Computed values

According to HSE06, VRhZn in P4/nmm (-3% biaxial strain in the (001) plane, other dimensions held) has a strain energy of 38.04 meV atom⁻¹ and a mean biaxial stress (tension positive) of -16.23 GPa.